DD-PBE0 on HSE06 geometries run on diamond cubic Si (Fd-3m), Ga–vacancy pair, charge 0, spin 1/2, about Cs symmetry, nucleus: Si with 4 Si at 2.36 Å, 5.91 Å from the atom with the most spin, mean of 2 alike (remark: the isotropic part lacks core polarization) finished: A_iso(²⁹Si) = -11.2 MHz, ²⁹Si anisotropic hyperfine parameter b (with A∥ = a + 2b) = -1.99 MHz